formula  space group  case  theory  result
CoNi4Si10  I4/mmm  -  r²SCAN  density of states within about 0.4 eV of the Fermi level 0.202 states/eV per atom
TiVO4  Pmmm  -1.5% biaxial strain in the (001) plane, other dimensions held  PBEsol  density of states within about 0.4 eV of the Fermi level 0.387 states/eV per atom; spin polarisation near the Fermi level 82.20 %; largest spin moment on one atom 0.973 μB